We ran DFT-r2SCAN on monoclinic Ca6MgAg5 (space group P2/m) and found that its worst-axis ρ0λ is 12.4 ×10⁻¹⁶ Ω m². We ran DFT-r2SCAN on tetragonal PrRuGe (space group P4/nmm) and found that its worst-axis ρ0λ is 17.7 ×10⁻¹⁶ Ω m².